Calculated properties

a-InGaZnO (In:Ga:Zn = 1:2:1), O atom (bonded to 2 In and 1 Ga; 3.90 Å from the defect) at interstitial H (charge +1; as a hydroxyl; nearest metals Ga at 2.5 Å, Zn at 2.5 Å, Zn at 2.6 Å, In at 2.8 Å and Ga at 3.0 Å) by HSE06 on r²SCAN geometries (remark: such values missed their lab check; a learned potential made the glass) → ¹⁷O quadrupolar coupling constant C_Q 5.57 MHz
substitutional Mg on the Ru site in amorphous Ru₈₀P₂₀, mean over sites by DFT (r2SCAN) (remark: not checked against measurements; a learned potential made the glass; sites were chosen for an easy hop of the host's atom) → binding energy of the solute–V_Ru pair at neighbouring sites (positive = bound) 0.38 eV
an O vacancy near the interface of orthorhombic HfO2(100) on amorphous SiO2, 5.0 Å into the amorphous SiO2 from interface 1, total charge +1, reaction: Si-H-Si → Si-Si + H on a nearby anion by HSE06 + transition-state theory with a kT/h prefactor (remark: one path at one site in one model; the end differs between HSE06 and r2SCAN; not checked against measurements) → common logarithm of the zero-point-corrected back-reaction rate in s⁻¹ at 125 °C 7.8, common logarithm of the zero-point-corrected back-reaction rate in s⁻¹ at 400 °C 10.1
the reaction NHN* → NH* + N* on Ir(100) by harmonic transition-state theory on r²SCAN+rVV10//rev-vdW-DF2 (remark: the same calculation in rev-vdW-DF2 missed its lab check on barriers) → log10 of the forward rate coefficient in s⁻¹ at 200 °C 7.7, log10 of the forward rate coefficient in s⁻¹ at 300 °C 8.7, log10 of the forward rate coefficient in s⁻¹ at 400 °C 9.4, log10 of the reverse rate coefficient in s⁻¹ per surface site at 300 °C, for unit coverages of the reacting species 3.3
cubic BN (F4̄3m), B-site Au by DFT (r2SCAN) (remark: the spin is unsure) → number of unpaired electrons per defect of charge +2 2, number of unpaired electrons per defect of charge +1 3, number of unpaired electrons per defect of charge 0 2, number of unpaired electrons per defect of charge -1 1, number of unpaired electrons per defect of charge -2 0.0, Au local moment for q = +2 (PAW sphere) 0.54 μB
CdTe, Cd-site Au, net spin 1 μB at charge 0 and 0 μB at charge -1 by hybrid DFT (HSE06) → transition level ε(0/−1) measured from the VBM 0.34 eV, transition level ε(0/−1) measured down from the CBM 1.18 eV [experiment: CdTe (F-43m): defect level above the valence band = 263 meV, or 0.263 eV (for Au, acceptor on Cd site, 1s3/2 ground state), defect level above the valence band = 263 meV (for Au, acceptor, substitutional on Cd site, photoluminescence)]
La/P co-substituted Pca2₁ Hf₀.₅Zr₀.₅O₂ (La on 3.12% of cation sites, P on 3.12% of cation sites), stress-free, one quasi-random Hf15Zr15LaPO64 cell, uniform polarization reversal with the polar and spacer layers swapping roles by r²SCAN+rVV10 → average relative displacement of anions and cations on polarization reversal 0.520 Å, effective charge per anion over the polarization reversal path -1.93 e
tetragonal SiO₂ (P4₁2₁2), α-cristobalite structure, in tension along [100], other stresses relaxed by DFT-PBEsol (remark: not checked against measurements; the structure may change to another form before the highest stress; the crystal gives way abruptly) → engineering strain at the peak of the tensile stress–strain curve 36.9 %
F in place of O at the 180° domain wall on (100) in tetragonal BaTiO3, with a and b clamped to SrTiO3, charge +1, defect at (0.5, 0.5, 0) of the non-polar parent's cell, one defect per 65 Å² of wall, wall moving held flat by HSE06 on r²SCAN+rVV10 geometries (remark: not checked against measurements; may not be converged with the cell's length) → barrier to domain-wall motion in the defect-free reference, same wall area 0.435 eV
N diffusion in bulk Mo by DFT (r2SCAN) (remark: this method missed its lab check) → N interstitial migration energy barrier 0.79 eV
rutile GeO2 (P42/mnm), Cu on Ge's site, charge 0, spin 3/2, about Cs symmetry, nucleus: Cu with 6 O at 1.90 to 1.98 Å, part of the defect and with the most spin by PBEsol on HSE06 geometries (remark: transition-metal guests' couplings missed their lab check; not a gapped ground state in this method; the orbital term is left out, and may be large) → anisotropic part (A∥ − A_iso)/2 of the ⁶³Cu hyperfine interaction -8.81 MHz
(Mg, Mo)-codoped AlN in the rocksalt structure (37.5% and 12.5% of cation sites, respectively), stress-free, one quasi-random Al24Mg18Mo6N48 cell by HSE06 on r²SCAN+rVV10 geometries (remark: not checked against measurements; an electronic state is unsure) → valence band edge relative to the wurtzite VBM, with levels aligned at the anions -0.35 eV, CBM offset from the wurtzite phase with alignment at the anions 0.67 eV
Ag diffusion along the Σ9 (221)[1-10] symmetric tilt grain boundary in fcc Rh by RPBE (remark: the same calculation in r2SCAN missed its lab check) → segregation energy, E_seg, with respect to the most stable bulk site in Rh (negative for attraction) -0.32 eV
α-Al2O3 (R-3c), Hf on Al's site next to Mg on Al's site, charge -1, spin 1/2, about C3 symmetry, nucleus: O with 4 Al at 1.86 to 1.98 Å, 3.37 Å from the atom with the most spin, mean of 3 alike by DD-PBE0 on HSE06 geometries → isotropic ¹⁷O HFCC -16.1 MHz, ¹⁷O anisotropic HFCC A_aniso (A∥ = A_iso + 2A_aniso) -1.51 MHz, ¹⁷O quadrupole coupling constant 2.30 MHz, Voronoi atomic spin population ρ 0.026 electrons
AlN, complex formed by N-site C and Al-site Si, charge +1, spin 1/2, about Cs symmetry, nucleus: C with 1 Si at 1.82 Å and 3 Al at 1.99 to 2.11 Å, part of the defect and with the most spin by hybrid DFT (HSE06) → carbon-13 contact hyperfine coupling 26.2 MHz, anisotropic ¹³C HFC A_aniso (A∥ = A_iso + 2A_aniso) 54.9 MHz, Voronoi atomic spin population ρ 0.609 electrons, PAW-sphere s spin population of the atom 0.014 electrons, PAW-sphere p spin population of the atom 0.308 electrons
phosphorus occupying nickel sites at a Σ7 (321)/[1̄11] symmetrical tilt boundary in NiAl with the CsCl structure, 1.09 solute atoms per nm² by PBEsol + Landauer transport (remark: the same calculation in r2SCAN missed its lab check on pure metals' clean boundaries; may not be converged) → excess specific resistance relative to the clean boundary 0.199 fΩ m², area-normalized resistance 0.908 fΩ m², mean probability of electron backscattering at the interface 48.8 %, Landauer conductance per unit area 0.5369 ×10¹⁵ S/m²